Q: What does DFT (PBEsol) give for MgAgAs-type LuNiSb?
A: The max. Γ phonon freq. (computed cell) is 196.5 1/cm.